| Crystal | Space group | System | Theory | Substitution energy [eV] |
|---|---|---|---|---|
| KZnF$_3$ fluoroperovskite | - | Cu-for-Zn substitution (CuZn), 1/8 substitution | MACE-MPA-0 (machine-learned potential) | 2.48 |
| Zn$_2$SSe | R3m | Sb-for-S substitution (SbS), 1/7 substitution | PET-OMat-S (machine-learned potential) | 2.51 |